formula & case & method & remark & solution energy (taking up wurtzite ZnO and giving off monoclinic ZrO2) [eV per Zn] \\
\hline
a free-standing (101) film of 6 cation layers cut from tetragonal (P42/nmc) ZrO2 & indexed on a 3.6 × 3.6 × 5.2 Å cell, bare, doped with 1 Zn for Zr and 1 O vacancy per 45 Å² cell, dopants in the second cation layer & one-shot HSE06 on r2SCAN+rVV10 orbitals and geometries & not checked against measurements & 0.437 \\